First-principles data

[HSE06 on r2SCAN geometries (VASP)] indium phosphide [F4̄3m], germanium on a phosphorus site at a coherent twin boundary (CTB) on (111), twinned by rotation, not reflection, net charge -1 (remark: not checked against measurements; uncertain by about 0.005 eV from the potential step across the fault): dopant segregation energy at the site closest to the fault plane, taken from the side of the polar fault with the lower dopant energy, negative values meaning segregation is favored = 0.020 eV, dopant segregation energy at the most favorable site near the fault, taken from the side of the polar fault with the lower dopant energy, negative values meaning segregation is favored = 0.007 eV
[r2SCAN-D4//ωB97X-D3(BJ)] gas-phase dissociation InH2Me → InH2 + CH3 (remark: not checked against measurements): D_0 = 2.46 eV
[r2SCAN] titanium nitride [Fm3̄m], stretched along [111] with all other stress components relaxed to a constant 4 GPa hydrostatic pressure, stress and strain in excess of their hydrostatic values: strain perpendicular to both the pulling direction and [11̄0] at 15% axial extension = -2.8 %
[LAK + Boltzmann transport with a constant mean free path] Pd₅CdP [P4/mmm], cell and coordinates from the r²SCAN meta-GGA (remark: the same calculation in r2SCAN missed its lab check; the mean Hall coefficient's sign depends on the scattering that is assumed): low-field ordinary Hall constant at 295 K for a field applied along the a direction (positive if hole-like) = 3.39 ×10⁻¹⁰ m³/C, weak-field ordinary Hall constant at 295 K for a c-axis field (positive if hole-like) = 0.270 ×10⁻¹⁰ m³/C, ordinary Hall effect (OHE) coefficient averaged over orientations at 295 K (weak field, negative for electrons) = 2.35 ×10⁻¹⁰ m³/C
[ωB97X-D3(BJ)] gaseous Cu(OiPr), name: isopropoxocopper: zero-point vibrational energy = 2.653 eV
[B2GP-PLYP-D3(BJ)//ωB97X-D3(BJ)] gaseous TeO2Br, name: bromodioxotellurium (remark: not checked against measurements): vertical ionization potential = 10.98 eV, IP_ad (cation rearranges during geometry optimization) = 9.48 eV, EA_vert = 4.15 eV, EA (adiabatic) = 4.50 eV, vertical detachment energy (VDE) of the anion = 4.71 eV
[HSE06] +2 charged peroxide defect (self-trapped holes) in amorphous indium gallium zinc oxide (In:Ga:Zn = 5:1:3), in a few-Å radius around a VBM O site, initial first shell: 3 Zn at 1.90, 1.94, 1.95 Å and 1 In at 2.64 Å (remark: a learned potential made the glass; not checked against measurements, and a related check on crystals missed; one site in one model): transition level (0/2+) below Ec = 1.09 eV, transition level (0/2+) above Ev = 1.05 eV
[rev-vdW-DF2//r2SCAN+rVV10] (011̄2)-oriented InF₃ surface, reaction In(CH3)3* → In vacancy + In(CH3)3(g) at a top In atom (originally bonded to 6 F), surface unit cell of 1.17 nm² (remark: not checked against measurements; a state may be metastable): desorption energy of the etching product = 1.89 eV
[CCSD(T)//ωB97X-D3(BJ)] gas-phase dissociative ionization e⁻ + InMe3(PH3) → InMe2(PH3) + CH3⁺ + 2 e⁻ (remark: not checked against measurements): thermochemical threshold at 0 K = 12.60 eV
[PBEsol on HSE06 geometries] IGZO [P2/m], Pt_Ga defect, Ga and Zn ordered in rows, charge 0, spin 1/2, about Cs symmetry, nucleus: Ga with 5 O at 1.91 to 2.02 Å, 3.14 Å from the atom with the most spin (remark: the isotropic part lacks core polarization): isotropic hf interaction constant a of ⁶⁹Ga = -21.7 MHz, b(⁶⁹Ga) (axial hf term, A∥ = a + 2b) = 0.36 MHz
[r2SCAN-D4//ωB97X-D3(BJ)] gas-phase protolysis Cu(hfac)(vtms) + HCl → Cu(vtms)Cl + Hhfac, Hhfac: hexafluoroacetylacetone (enol), hfac: hexafluoroacetylacetonate, vtms: vinyltrimethylsilane, SiC5H12 (remark: the same calculation in ωB97M-V missed its lab check on activation energies; the saddle lies below the separated products): enthalpy of activation at 298 K (singlet pathway, from separated reactants) = -1.9 kJ mol⁻¹
[r2SCAN + Kubo-Greenwood on PBEsol geometries] lithium aluminide [Fd3̄m], chemical (antisite) disorder, LRO parameter 0.75, ordered = 1, random = 0, no phonons, orientation-averaged (remark: not checked against measurements): residual resistivity ρ0 = 103 μΩ-cm
[HSE06 ΔSCF on r2SCAN+rVV10 geometries] gaseous chlorodimethylaluminium dimer ([AlMe2Cl]2), Al atom (bonded to 2 C and 2 Cl; one of 2 alike), isolated gas-phase molecule (remark: its lab check passed, but lacked some of these elements): Al 2p3/2 XPS peak shift in binding energy, referenced to Al with 3 bonded Cl neighbours in AlCl₃ vapour = -2.61 eV
[ωB97X-D3(BJ)] gaseous Ni(O2CH)2⁻, doublet, anion of: bis(formato)nickel: zero-point vibrational energy = 1.244 eV
[HSE06 (relaxed in HSE06)] water molecule taken up intact or as two OH groups by an amorphous oxide of indium, gallium and zinc in the atomic ratio 1:1:2, at a site beside a void where it rests at charge 0 as two hydroxyls, with O bonded to Ga at 1.86 Å, In at 2.21 Å, and O bonded to Zn at 1.96 Å, Zn at 2.11 Å, In at 2.22 Å (remark: a learned potential made the glass; not checked against measurements, and a related check on crystals missed; one site in one model): energy of two hydroxyls relative to the intact molecule = -0.94 eV
[HSE06 on r2SCAN geometries] indium zinc oxide (amorphous, 1 In per 2 Zn), O atom (bonded to 1 In and 3 Zn; to 2 In and 2 Zn without the defect; 3.37 Å from the defect) at an O vacancy holding one H (charge -1; as H on metal; the missing O was bonded to 1 In and 2 Zn; nearest metals Zn at 1.8 Å, Zn at 2.0 Å, In at 2.2 Å, In at 3.2 Å and Zn at 3.3 Å) (remark: such values missed their lab check; a learned potential made the glass; it may ionize in a larger cell; metals trap two of the electrons, and in HSE06 such forms are almost never as stable as charge +1): ¹⁷O C_Q = 2.13 MHz